Calculated properties

Compound  Case  Method  Remark  Result
the gas-phase oxidative addition NbHCp2 + SiH2Cl2 → NbH(SiH2Cl)Cp2Cl  -  PW6B95-D3(BJ) on a saddle from the learned potential OrbMol-v2  not checked against measurements; DFT didn't confirm this saddle  triplet-path TS energy relative to the isolated reactants (electronic, no ZPE) 110.9 kJ mol⁻¹
Ta(CH3)3Cl2 + SiF2 → Ta(SiF2CH3)(CH3)2Cl2 (insertion, gas phase)  -  r2SCAN-D4 on a saddle from the learned potential OrbMol-v2  not checked against measurements; DFT didn't confirm this saddle  singlet transition-state energy without ZPE relative to the free reactants -23.7 kJ mol⁻¹
gas-phase oxidative addition NbHCp2 + H2O → NbH2Cp2(OH)  -  PW6B95-D3(BJ) on a saddle from the learned potential OrbMol-v2  not checked against measurements; DFT didn't confirm this saddle  triplet-path TS energy relative to the isolated reactants (electronic, no ZPE) 228.8 kJ mol⁻¹
oxygen-transfer redox reaction MoBr4(g) + N2O(g) → MoOBr4(g) + N2(g)  -  r2SCAN-D4 on a saddle from the learned potential OrbMol-v2  not checked against measurements; DFT didn't confirm this saddle; a far lower saddle may exist  triplet-path TS energy relative to the isolated reactants (electronic, no ZPE) 152.2 kJ mol⁻¹
gas-phase reaction Ru(C2H5)Cp(CO)2 + SiF(OH)(OSiH3)2 → Ru(OSiF(OSiH3)2)Cp(CO)2 + C2H6  second reactant: a molecular model of a silanol beside a fluoride; surface modeled: silica  PW6B95-D3(BJ) on a saddle from the learned potential OrbMol-v2  not checked against measurements; DFT didn't confirm this saddle  electronic energy of the transition state for step 2 of 2 on the singlet pathway relative to the separated reactants 97.4 kJ mol⁻¹
the gas-phase protolysis PtF6 + CH3SH → Pt(CH3S)F5 + HF  -  PW6B95-D3(BJ) on a saddle from the learned potential OrbMol-v2  not checked against measurements; DFT didn't confirm this saddle; strong spin-orbit coupling is left out  electronic energy of the step 1 of 2 transition state on the triplet surface relative to separated reactants -179.7 kJ mol⁻¹
oxidative addition CoCl2(g) + SiH2Cl2(g) → CoH(SiHCl2)Cl2(g)  -  PBE0-D3(BJ) on a saddle from the learned potential OrbMol-v2  not checked against measurements; DFT didn't confirm this saddle  transition-state electronic energy relative to the separated reactants (quartet path) 229.4 kJ/mol
oxidative addition Mo(CO)5(g) + GeH4(g) → MoH(GeH3)(CO)5(g)  -  PBE0-D3(BJ) on a saddle from the learned potential OrbMol-v2  not checked against measurements; DFT didn't confirm this saddle  electronic energy of the transition state for step 2 of 2 on the singlet pathway relative to the separated reactants 186.1 kJ mol⁻¹
oxidative addition CoCl2(g) + HI(g) → CoHCl2I(g)  -  PW6B95-D3(BJ) on a saddle from the learned potential OrbMol-v2  not checked against measurements; DFT didn't confirm this saddle  transition-state electronic energy relative to the separated reactants (quartet path) 166.1 kJ/mol
gas-phase oxidative addition NbHCp2 + HCl → NbH2Cp2Cl  -  PBE0-D3(BJ) on a saddle from the learned potential OrbMol-v2  not checked against measurements; DFT didn't confirm this saddle  triplet-path TS energy relative to the isolated reactants (electronic, no ZPE) 159.4 kJ mol⁻¹
gas-phase oxidative addition Ru(Me-amd)2(CO) + CH4 → RuH(Me-amd)2(CH3)(CO)  Me-amd: N,N'-dimethylacetamidinate  ωB97M-V on a saddle from the learned potential OrbMol-v2  not checked against measurements; DFT didn't confirm this saddle  electronic energy of the transition state for step 1 of 2 on the singlet pathway relative to the separated reactants 17.8 kJ mol⁻¹
protolytic elimination of HCl from SiHCl3 + CH3C(O)OH to form SiHCl2OC(CH3)(O) in the gas phase  -  r2SCAN-D4 on a saddle from the learned potential OrbMol-v2  not checked against measurements; DFT didn't confirm this saddle  singlet transition-state energy without ZPE relative to the free reactants 31.6 kJ mol⁻¹
reaction RuF5(g) + Si2Cl6(g) → Ru(SiCl3)F4(g) + SiCl3F(g)  -  PW6B95-D3(BJ) on a saddle from the learned potential OrbMol-v2  not checked against measurements; DFT didn't confirm this saddle  transition-state electronic energy relative to the separated reactants (quartet path, step 1 of 2) -28.8 kJ/mol; transition-state electronic energy relative to the separated reactants (quartet path, step 2 of 2) -115.4 kJ/mol
protolytic elimination of HF from IrClF5 + HCl to form IrCl2F4 in the gas phase  -  PBE0-D3(BJ) on a saddle from the learned potential OrbMol-v2  not checked against measurements; DFT didn't confirm this saddle; strong spin-orbit coupling is left out  transition-state electronic energy relative to the separated reactants (quartet path, step 1 of 2) 19.7 kJ/mol
protolytic elimination of CH3OH from Hf(CH3O)4 + HBr to form Hf(CH3O)3Br in the gas phase  -  PBE0-D3(BJ) on a saddle from the learned potential OrbMol-v2  not checked against measurements; DFT didn't confirm this saddle  singlet transition-state energy without ZPE relative to the free reactants -32.6 kJ mol⁻¹
gas-phase ligand exchange Ir(acac)(CO)2 + Zn(C2H5)2 → Ir(C2H5)(CO)2 + Zn(C2H5)(acac)  acac: acetylacetonate  ωB97M-V on a saddle from the learned potential OrbMol-v2  not checked against measurements; DFT didn't confirm this saddle  singlet transition-state energy without ZPE relative to the free reactants -22.5 kJ mol⁻¹
gas-phase reaction MoH2Cp2 + cyclo[NHSiH2NHSiH2] → MoH(NHSiH2NHSiH3)Cp2  second reactant: a molecular model of a silazane ring of two Si; surface modeled: silicon nitride  PW6B95-D3(BJ) on a saddle from the learned potential OrbMol-v2  not checked against measurements; DFT didn't confirm this saddle; a structure keeps a stray imaginary mode  singlet transition-state energy without ZPE relative to the free reactants 151.4 kJ mol⁻¹